the CoIr2 (001) surface (C2/c) (thickness t = 4.3 Å) was studied in r2SCAN meta-GGA, where its density of states within about 0.2 eV of the Fermi level equals 1.288 states/eV per atom and its spin polarisation near the Fermi level equals -4.79 %.